First-principles data

Task: estimate the DFT-r2SCAN result for La3Au2 [P4/mbm, no. 127].
Answer: avg. Bader vol. (La) 27.1 Å^3 and avg. Bader vol. (Au) 32.4 Å^3

Task: estimate the DFT-r2SCAN result for V3Ni20B6 [Fm-3m, no. 225].
Answer: avg. Bader vol. (V) 9.4 Å^3, avg. Bader vol. (Ni) 10.4 Å^3 and avg. Bader vol. (B) 7.1 Å^3

Task: estimate the r2SCAN+rVV10 result for Fr4KCl5 [Immm].
Answer: avg. Bader vol. (Fr) 44.4 Å^3, avg. Bader vol. (K) 23.6 Å^3 and avg. Bader vol. (Cl) 39.7 Å^3

Task: estimate the r2SCAN+rVV10 result for CsCl2 [I4/mmm, no. 139].
Answer: avg. Bader vol. (Cs) 38.1 Å^3 and avg. Bader vol. (Cl) 32.9 Å^3

Task: estimate the DFT-r2SCAN result for Tm5Re2O12 [C2/m, no. 12].
Answer: avg. Bader vol. (Tm) 12.3 Å^3, avg. Bader vol. (Re) 10.1 Å^3 and avg. Bader vol. (O) 13.0 Å^3

Q: What does DFT-r2SCAN give for Rh14CuZn [P4/mmm, no. 123]?
A: The avg. Bader vol. (Rh) is 14.1 Å^3, the avg. Bader vol. (Cu) is 10.6 Å^3 and the avg. Bader vol. (Zn) is 10.3 Å^3.

Task: estimate the DFT-r2SCAN result for RhIr5B4 [C2/m, no. 12].
Answer: avg. Bader vol. (Rh) 13.1 Å^3, avg. Bader vol. (Ir) 15.8 Å^3 and avg. Bader vol. (B) 6.1 Å^3

Task: estimate the r2SCAN+rVV10 result for C3H14Cl5N [Cc, no. 9].
Answer: avg. Bader vol. (C) 9.4 Å^3, avg. Bader vol. (H) 5.2 Å^3, avg. Bader vol. (N) 8.6 Å^3 and avg. Bader vol. (Cl) 33.0 Å^3

Q: What does DFT-r2SCAN give for Au2Be [I4/mmm]?
A: The avg. Bader vol. (Au) is 20.3 Å^3 and the avg. Bader vol. (Be) is 2.4 Å^3.

Q: What does DFT-r2SCAN give for Fe2Co [P4/mmm, no. 123]?
A: The avg. Bader vol. (Fe) is 11.3 Å^3 and the avg. Bader vol. (Co) is 11.9 Å^3.

Task: estimate the r2SCAN+rVV10 result for KIn3Br4 [P2/c, no. 13].
Answer: avg. Bader vol. (K) 21.4 Å^3, avg. Bader vol. (In) 30.7 Å^3 and avg. Bader vol. (Br) 38.1 Å^3

Task: estimate the DFT-r2SCAN result for La2YMg9 [R-3m, no. 166].
Answer: avg. Bader vol. (La) 31.4 Å^3, avg. Bader vol. (Y) 24.8 Å^3 and avg. Bader vol. (Mg) 24.6 Å^3